Crystal & Method & Remark & Result \\
\hline
Pmmn CuTe(001) on F-43m GaP(110) & r2SCAN+rVV10 & - & shortest distance across 3.55 Å; interface dipole -0.372 eV \\
tetragonal zirconia-structured HfO$_{2}$ (001) with a Sn (100) overlayer & r2SCAN+rVV10 & this method failed a lab check: a work of adhesion's change between two substrates & work of separation 0.400 J/m²; work of adhesion (at most twice the metal's surface energy) 0.404 J/m²; contact angle 109 degrees \\
P4$_{2}$/mnm MoO$_{2}$ (100) on a C2/m Sc$_{2}$Si$_{2}$O$_{7}$ (110) substrate & r2SCAN+rVV10 with HSE06 band edges & this method failed a lab check: a barrier's change between two metals on one substrate & electron barrier 2.82 eV; hole barrier 3.57 eV \\
Cmcm HfSi$_{2}$ (010)/Pnma SrY$_{2}$O$_{4}$ (001) stack & r2SCAN+rVV10 & - & shortest distance across 1.73 Å; interface dipole 1.70 eV \\
Fm$\bar{3}$m NaBr (100) with a P6$_{3}$/mmc LaSeF (10$\bar{1}$0) overlayer & r2SCAN+rVV10 with HSE06 band edges & - & valence offset (film less substrate) 1.50 eV; conduction offset (film less substrate) -1.39 eV \\
Si0.21875Ge0.78125/Si0.9375Sn0.0625 on Si0.9375Sn0.0625(001) & HSE06+SOC & - & electron barrier from the first layer into the second -0.348 eV; hole barrier from the first layer into the second 0.566 eV; calculated first layer's gap 0.741 eV; calculated second layer's gap 0.959 eV \\
Pnma P$_{2}$O$_{5}$ (100)/Fm$\bar{3}$m KCl (110) stack & r2SCAN+rVV10 & - & work of separation 0.128 J/m²; shortest distance across 2.66 Å; interface dipole 0.177 eV \\
SrSn$_{0.5}$Ti$_{0.5}$O$_{3}$/KTaO$_{3}$ heterojunction on SrTiO$_{3}$(001) & a dielectric-dependent hybrid+SOC & this method failed a lab check: barrier for electrons & electron barrier from the first layer into the second -1.33 eV \\